First-principles data

r²SCAN+rVV10 gives the Mo(110)/wz-Al0.67Sc0.33N(0001)/Mo(110) heterostructure under short-circuit conditions (8 cation planes thick, ordered alloy with zigzag chains of the rarer cation, bcc Mo strained to fit the film, abrupt single-domain model, with 1/3 N added for each outermost cation at its top interface, polarized away from the top interface, planes counted from the interface that the polarization points away from) (remark: not checked against measurements; an electrode reconstructed) a cation–anion polar displacement along the film normal in cation plane 1 of 0.52 Å, a cation–anion polar displacement along the film normal in cation plane 2 of 0.50 Å, a cation–anion polar displacement along the film normal in cation plane 3 of 0.51 Å, a cation–anion polar displacement along the film normal in cation plane 4 of 0.51 Å, a cation–anion polar displacement along the film normal in cation plane 5 of 0.51 Å and a cation–anion polar displacement along the film normal in cation plane 6 of 0.51 Å.
r²SCAN+rVV10 gives a shorted capacitor of polar (Pca21) HfO2 (111) between Ru(0001) electrodes (6 cation planes thick, hcp Ru strained to fit the film, abrupt single-domain model, polarization counted from cubic fluorite, with 1 O added for each outermost cation at its top interface, polarized away from the top interface, planes counted from the interface that the polarization points away from) (remark: not checked against measurements) a cation–anion polar displacement along the film normal in cation plane 1 of 0.22 Å, a cation–anion polar displacement along the film normal in cation plane 2 of 0.12 Å, a cation–anion polar displacement along the film normal in cation plane 3 of 0.14 Å, a cation–anion polar displacement along the film normal in cation plane 4 of 0.14 Å, a cation–anion polar displacement along the film normal in cation plane 5 of 0.14 Å and a cation–anion polar displacement along the film normal in cation plane 6 of 0.18 Å.